Computed values

crystal, system, functional, remark, Ca 2p core-electron binding energy shift (ΔCEBE) relative to the pristine lattice [eV]
alpha-CaF₂, "O–vacancy complex (OF–VF), charge 0, atom: Ca with 1 O at 2.21 Å and 6 F at 2.31 to 2.42 Å, 2.2 Å from the defect", PBEsol ΔSCF on r2SCAN geometries, "such values missed their lab check, which had only other elements", -1.01